First-principles data

r2SCAN+rVV10 gives Co3IrTe8 (C2/m) an ωp of 3.91 eV, an RMS Fermi velocity of 5.61 ×10⁵ m/s, a product of resistivity and mean free path of 19.4 ×10⁻¹⁶ Ω m², a lowest free-carrier plasma energy of 2.93 eV, a largest principal plasma frequency of 4.46 eV and a ρ0λ along the best axis of 15.1 ×10⁻¹⁶ Ω m².
DFT (r2SCAN) gives NbVMo14 (Cmmm) an ωp of 7.51 eV, an RMS Fermi velocity of 8.24 ×10⁵ m/s, a product of resistivity and mean free path of 7.63 ×10⁻¹⁶ Ω m², a lowest free-carrier plasma energy of 7.07 eV, a largest principal plasma frequency of 7.73 eV and a ρ0λ along the best axis of 7.27 ×10⁻¹⁶ Ω m².
DFT (r2SCAN) gives Al3PtY (I4mm) an ωp of 5.10 eV, an RMS Fermi velocity of 6.81 ×10⁵ m/s, a product of resistivity and mean free path of 13.3 ×10⁻¹⁶ Ω m², a lowest free-carrier plasma energy of 5.09 eV, a largest principal plasma frequency of 5.11 eV and a ρ0λ along the best axis of 13.2 ×10⁻¹⁶ Ω m².
DFT (r2SCAN) predicts that Zn6Nb2Hf (R-3m) has an ωp of 2.84 eV, an RMS Fermi velocity of 3.76 ×10⁵ m/s, a product of resistivity and mean free path of 24.3 ×10⁻¹⁶ Ω m², a lowest free-carrier plasma energy of 2.23 eV, a largest principal plasma frequency of 3.78 eV and a ρ0λ along the best axis of 14.9 ×10⁻¹⁶ Ω m².
DFT (r2SCAN) predicts that Sn6PdBa2 (P-3m1) has an ωp of 3.78 eV, an RMS Fermi velocity of 6.73 ×10⁵ m/s, a product of resistivity and mean free path of 24.8 ×10⁻¹⁶ Ω m², a lowest free-carrier plasma energy of 3.22 eV, a largest principal plasma frequency of 4.03 eV and a ρ0λ along the best axis of 21.8 ×10⁻¹⁶ Ω m².
DFT (r2SCAN) predicts that In2Ga2Sn (C2/m) has an ωp of 5.13 eV, an RMS Fermi velocity of 8.23 ×10⁵ m/s, a product of resistivity and mean free path of 16.4 ×10⁻¹⁶ Ω m², a lowest free-carrier plasma energy of 4.41 eV, a largest principal plasma frequency of 5.84 eV and a ρ0λ along the best axis of 13.4 ×10⁻¹⁶ Ω m².
DFT (r2SCAN) predicts that Mg5BaSi3 (Cmcm) has an ωp of 0.38 eV, an RMS Fermi velocity of 2.36 ×10⁵ m/s, a product of resistivity and mean free path of 853 ×10⁻¹⁶ Ω m², a lowest free-carrier plasma energy of 0.29 eV, a largest principal plasma frequency of 0.49 eV and a ρ0λ along the best axis of 585 ×10⁻¹⁶ Ω m².
DFT (r2SCAN) predicts that Rh4ZrLa2As3 (P-4m2) has an ωp of 1.82 eV, an RMS Fermi velocity of 1.97 ×10⁵ m/s, a product of resistivity and mean free path of 32.9 ×10⁻¹⁶ Ω m², a lowest free-carrier plasma energy of 1.64 eV, a largest principal plasma frequency of 1.90 eV and a ρ0λ along the best axis of 29.6 ×10⁻¹⁶ Ω m².
DFT (r2SCAN) gives Rh2BaGe2 (I4/mmm) an ωp of 3.15 eV, an RMS Fermi velocity of 6.05 ×10⁵ m/s, a product of resistivity and mean free path of 31.2 ×10⁻¹⁶ Ω m², a lowest free-carrier plasma energy of 2.72 eV, a largest principal plasma frequency of 3.88 eV and a ρ0λ along the best axis of 24.2 ×10⁻¹⁶ Ω m².
DFT (r2SCAN) predicts that GaZn2Au4Sr2 (I4/mmm) has an ωp of 5.94 eV, an RMS Fermi velocity of 9.24 ×10⁵ m/s, a product of resistivity and mean free path of 13.6 ×10⁻¹⁶ Ω m², a lowest free-carrier plasma energy of 5.89 eV, a largest principal plasma frequency of 5.96 eV and a ρ0λ along the best axis of 13.4 ×10⁻¹⁶ Ω m².
DFT (r2SCAN) gives BiNiZr (F-43m) an ωp of 4.24 eV, an RMS Fermi velocity of 4.51 ×10⁵ m/s and a product of resistivity and mean free path of 13.0 ×10⁻¹⁶ Ω m².
DFT (r2SCAN) gives Fe8TiSc3 (R3m) an ωp of 3.23 eV, an RMS Fermi velocity of 4.80 ×10⁵ m/s, a product of resistivity and mean free path of 24.3 ×10⁻¹⁶ Ω m², a lowest free-carrier plasma energy of 3.07 eV, a largest principal plasma frequency of 3.31 eV and a ρ0λ along the best axis of 23.7 ×10⁻¹⁶ Ω m².
DFT (r2SCAN) predicts that RhZr2Y (Immm) has an ωp of 4.23 eV, an RMS Fermi velocity of 4.59 ×10⁵ m/s, a product of resistivity and mean free path of 13.3 ×10⁻¹⁶ Ω m², a lowest free-carrier plasma energy of 3.64 eV, a largest principal plasma frequency of 5.08 eV and a ρ0λ along the best axis of 9.75 ×10⁻¹⁶ Ω m².
r2SCAN+rVV10 predicts that Nb2AuS4 (P3m1) has an ωp of 2.41 eV, an RMS Fermi velocity of 3.34 ×10⁵ m/s, a product of resistivity and mean free path of 28.7 ×10⁻¹⁶ Ω m², a lowest free-carrier plasma energy of 0.54 eV, a largest principal plasma frequency of 2.93 eV and a ρ0λ along the best axis of 19.5 ×10⁻¹⁶ Ω m².
r2SCAN+rVV10 predicts that Sn3SbSe2 (Pnma) has an ωp of 3.48 eV, an RMS Fermi velocity of 5.90 ×10⁵ m/s, a product of resistivity and mean free path of 26.5 ×10⁻¹⁶ Ω m², a lowest free-carrier plasma energy of 2.61 eV, a largest principal plasma frequency of 4.20 eV and a ρ0λ along the best axis of 20.6 ×10⁻¹⁶ Ω m².
DFT (r2SCAN) predicts that HfTiMnFe (P4mm) has an ωp of 5.35 eV, an RMS Fermi velocity of 4.05 ×10⁵ m/s, a product of resistivity and mean free path of 7.97 ×10⁻¹⁶ Ω m², a lowest free-carrier plasma energy of 5.08 eV, a largest principal plasma frequency of 5.48 eV and a ρ0λ along the best axis of 7.28 ×10⁻¹⁶ Ω m².